Nb2Mo3Se10 (niobium molybdenum selenide), point defect W(Nb) (site 2 of 2) in a sheet, 1 out of 4; GGA-PBEsol; electronic DOS in a window of about ±0.4 eV centered on the Fermi energy: 0.375 states/eV per atom
Cu2SnP2 (P-3m1), (10-11) surface, 8.8 Å film; r²SCAN; surface energy: 0.52 J/m2
Ag3AuSe2 (R32); GGA-PBEsol (remark: without LO-TO splitting); highest Γ-point phonon frequency: 200 cm⁻¹
tetragonal intermetallic Ta2AuAl (P4/mmm), point defect In(Al), 1 out of 8; r²SCAN; substitution energy: 1.41 eV
tetragonal Sr2IrRh4Sb3 (strontium iridium rhodium antimonide) (P-4m2), neutral point defect Va(Rh) (site 1 of 3), pure-element reservoirs, 30-atom supercell; HSE (remark: doubtful: it includes the strain energy of another functional's geometry); formation energy: 1.61 eV
trigonal intermetallic ZrTi3V8 (P3m1), point defect Hf(Ti) (next to 1 Ti, 12 V and 3 Zr), 1 out of 9; r2SCAN+SOC (remark: doubtful: it includes the strain energy of another functional's geometry); substitution energy: -0.31 eV
tetragonal intermetallic Y2Cu4GaAl3 (P-4m2); HSE; electronic DOS in a window of about ±0.4 eV centered on the Fermi energy: 0.402 states/eV per atom
tetragonal LaCuRhGe2 (lanthanum copper rhodium germanide) (I-4m2), (100) face, 4.2 Å slab; HSE (remark: doubtful: it includes the strain energy of another functional's geometry); surface energy: 1.17 J/m2
γ′-trinickel aluminide (Pm-3m); r²SCAN; magnetization M: 0.22 μ_B/atom [measured: saturation moment per atom 0.0563 μB (magnetization measurement)]
rhombohedral TaNb4C5 (tantalum niobium carbide) (R-3m), neutral point defect Va(C) (site 2 of 3), pure-element reservoirs, 40-atom supercell; r2SCAN+SOC (remark: doubtful: it includes the strain energy of another functional's geometry); formation energy: 0.45 eV
monoclinic Mg2WTeO8 (P2); r²SCAN; enthalpy of mixing ΔH_mix from the P2/c end members MgWO4 and MgTeO4: -3.530 meV per atom
tetragonal YAgS2 (yttrium silver sulfide) (P-421m), neutral point defect Va(S), 32-atom host supercell; HSE; theoretical width of the largest electronic gap close to EF: 2.397 eV; theoretical HOMO-LUMO gap: 2.397 eV
monoclinic In5As2Sb3 (Cm), point defect Si(Sb) (site 2 of 3), 1 out of 9; optB88-vdW (remark: doubtful: it includes the strain energy of another functional's geometry); substitution energy: 1.08 eV
triclinic thallium carbodiimide (P-1), neutral point defect Va(Tl) (site 2 of 3), 30-atom host supercell; r²SCAN; theoretical width of the largest electronic gap close to EF: 2.070 eV; theoretical HOMO-LUMO gap: 0.000 eV
GdHg, (110) film, about 13 Å thick, with Mn for the outermost Gd; r²SCAN; work function Φ: 3.83 eV
orthorhombic Cs2Pt3Te4 (cesium platinum telluride) (Fmmm), neutral point defect O(i), pure-element reservoirs, 36-atom supercell; GGA-PBEsol; formation energy: -0.50 eV
tetragonal intermetallic AgCu2Ga2 (P4/mbm), point defect Zn(Cu), 1 out of 12; r²SCAN; substitution energy: 0.52 eV
monoclinic Hf2VTe6 (hafnium vanadium telluride) (C2/m), two-dimensional (2D) nanosheet, 2-layer-thick film; r2SCAN+D3(BJ); work function Φ: 5.31 eV
tetragonal intermetallic Fe2PdNi (I4/mmm), (100) face, 7.2 Å slab; HSE (remark: doubtful: it includes the strain energy of another functional's geometry); surface energy: 1.83 J/m2
monoclinic MgCdIn4O8 (magnesium cadmium indium oxide) (C2/m), neutral point defect Va(In) (4-fold site), 28-atom host supercell; HSE; theoretical HOMO-LUMO gap: 0.234 eV; net spin magnetisation per cell: 3 Bohr magnetons; maximum atom-resolved spin moment: 0.671 Bohr magnetons
monoclinic SrZrGeO5 (C2/c); HSE; theoretical width of the largest electronic gap close to EF: 5.499 eV; theoretical HOMO-LUMO gap: 5.499 eV
cubic intermetallic NbRu2Al (Fm-3m), point defect Pb(Ru), 1 out of 16; vdW-DF-cx; electronic DOS in a window of about ±0.4 eV centered on the Fermi energy: 0.397 states/eV per atom
cubic intermetallic Cr2Ir (Fd-3m), neutral point defect O(i), supercell size: 24 atoms, chemical potential limit: Ir-rich; r²SCAN; formation energy: 1.07 eV
tetragonal Ga2GeTe (I-42d); TASK; electron band mass: 0.07 mₑ